Cu5P [C2/m] was studied in DFT (r2SCAN), where its electrons per atom (filled shells, Cu 3d) equals 9.7, its band centre from the Fermi level (filled shells, Cu 3d) equals -3.38 eV, its electrons per atom (filled shells, P 3p) equals 4.1 and its band centre from the Fermi level (filled shells, P 3p) equals -5.15 eV.
AlCr2VO6 [R3] was studied in r²SCAN+U, where its mean spins with what they induce (V) equals 2 μB.
Within DFT (r2SCAN), Ta2VPtN [P4/mmm] is found to have a mean interband ε2 from 800 to 2500 nm of 33.
Ni6RhGa [C2/m] was studied in DFT (r2SCAN), where its states at the Fermi level equals 1.03 per eV per atom.
Mg3ZnAl3Ge2 [P-62m] was studied in DFT (r2SCAN), where its nearest neighbours (Al–Ge) equals 2.59 Å, its nearest neighbours (Zn–Al) equals 2.63 Å and its nearest neighbours (Mg–Zn) equals 2.75 Å.
Within r²SCAN+U+rVV10, Tl2CuCl2F2 [Cmce] is found to have a mean Bader charge (Tl) of 0.80 e, a mean Bader charge (Cu) of 1.23 e, a mean Bader charge (Cl) of -0.65 e and a mean Bader charge (F) of -0.77 e.
Within DFT (r2SCAN), LiPd2Tl [I4/mmm] is found to have a reflectance (450 nm) of 49 %, a reflectance (550 nm) of 61 %, a reflectance (633 nm) of 64 % and a reflectance (650 nm) of 64 %.
Y6SnGe2S3 [C2/m] was studied in DFT (r2SCAN), where its mean interband ε2 from 800 to 2500 nm equals 15.
Within DFT (r2SCAN), LaCu3 [Pnma] is found to have an electrons per atom (filled shells, La 5d) of 2.5, a band centre from the Fermi level (filled shells, La 5d) of -2.54 eV, an electrons per atom (filled shells, La 4f) of 0.2, a band centre from the Fermi level (filled shells, La 4f) of -2.07 eV, an electrons per atom (filled shells, Cu 3d) of 9.7 and a band centre from the Fermi level (filled shells, Cu 3d) of -3.19 eV.
Rb4Np3PuO12 [Fmmm] was studied in DFT (r2SCAN), where its mean electron mass equals 4.90 electron masses.
Within DFT (r2SCAN), HfIrSn [P-62m] is found to have a resistivity times mean free path along worst axis of 297 ×10⁻¹⁶ Ω m².
TiF3 [Cmmm] was studied in r²SCAN+U shifted to the HSE06 gap, where its calculated onset above band gap equals 0.44 eV, its onset of direct absorption at 10 per μm equals 3.23 eV, its direct absorption at 589 nm equals 0.00 per μm and its efficiency of an ideal solar cell 0.5 μm thick by direct absorption equals 5.3 %.